{"formula": "H-decorated C_O defect in the near-interface region of a-Al2O3 on bixbyite In2O3(001)", "case": "a-Al2O3 side of interface 1, d = 0.4 Å", "xc": "HSE", "remark": "one site in one model; not checked against measurements", "energy required to remove the H atom to a free neutral atom at fixed defect charge -1 [eV]": 4.32}
{"formula": "carbon substituting for oxygen together with added hydrogen near the amorphous Al2O3/amorphous InGa3Zn2O8 interface", "case": "a-InGa3Zn2O8 side of interface 1, d = 1.0 Å", "xc": "HSE", "remark": "one site in one model; includes a wider rearrangement of the stack; the passivant doesn't stay bonded at the defect; its depth differs with its charge; not checked against measurements", "energy required to remove the H atom to a free neutral atom at fixed defect charge +2 [eV]": 2.72}
{"formula": "In on Si's site with added H near the interface of pseudomorphic Si0.75Ge0.25 on Si(001)", "case": "3.4 Å into the Si from interface 1", "xc": "r²SCAN", "remark": "one site in one model; not checked against measurements", "binding energy with respect to free atomic hydrogen (positive if favorable) for a Fermi level at the Si0.75Ge0.25 valence band edge [eV]": 1.97, "hydrogen binding energy referenced to the isolated atom (Fermi energy at the center of the Si0.75Ge0.25 bandgap, positive if favorable) [eV]": 1.69, "hydrogen binding energy referenced to the isolated atom in the n-type limit (Fermi energy at the CBM of Si0.75Ge0.25, positive if favorable) [eV]": 1.40}
{"formula": "carbon substituting for oxygen together with added hydrogen near the amorphous Al2O3/amorphous InGaZnO4 interface", "case": "a-InGaZnO4 side of interface 2, d = 0.1 Å", "xc": "r²SCAN", "remark": "one site in one model; includes a wider rearrangement of the stack; an unsure charge correction; its depth differs with its charge; not checked against measurements", "energy required to remove the H atom to a free neutral atom at fixed defect charge +4 [eV]": 1.82, "energy required to remove the H atom to a free neutral atom at fixed defect charge +2 [eV]": 2.89}
{"formula": "C on O's site with added H near the interface of amorphous SiO2 on amorphous InGaZnO4 (model 2)", "case": "3.7 Å into the amorphous InGaZnO4 from interface 1", "xc": "HSE", "remark": "one site in one model; includes a wider rearrangement of the stack; an unsure charge correction; the passivant doesn't stay bonded at the defect; its depth differs with its charge; not checked against measurements", "detachment energy of hydrogen as a free atom when the Fermi level lies at the valence band edge of amorphous InGaZnO4 [eV]": 4.68, "binding energy Eb referenced to an isolated H atom, positive for a bound state, for the Fermi level at the middle of the amorphous InGaZnO4 band gap [eV]": 3.36, "energy required to remove the H atom to a free atom, with the Fermi level at the CBM of amorphous InGaZnO4 [eV]": 2.05}
{"formula": "Si-site P complexed with H in the vicinity of the Si(001)–Si4O5N2 interface", "case": "7.7 Å from interface 1 on the Si side", "xc": "HSE", "remark": "one site in one model; its depth differs with its charge; not checked against measurements", "energy required to remove the H atom to a free neutral atom at fixed defect charge +1 [eV]": 0.69, "energy gained on binding a free hydrogen atom when the Fermi level lies at the valence band maximum of silicon [eV]": 1.14}
{"formula": "an O vacancy with added H near the interface of monoclinic HfO2(001) on amorphous SiO2", "case": "2.0 Å into the amorphous SiO2 from interface 1", "xc": "HISS", "remark": "one site in one model; a nearby site is lower; a lower state of another sort isn't counted; includes a wider rearrangement of the stack; not checked against measurements", "energy required to remove the H atom to a free neutral atom at fixed defect charge 0 [eV]": 1.89, "binding energy (positive if bound) relative to a free H atom (Fermi level at the CBM of monoclinic HfO2) [eV]": 4.03}
{"formula": "H-containing P_Si complex near the SiO2/Si(001) interface (model no. 3)", "case": "0.3 Å from interface 1 on the Si side", "xc": "r²SCAN", "remark": "one site in one model; not checked against measurements", "energy required to remove the H atom to a free neutral atom at fixed defect charge +1 [eV]": 2.26}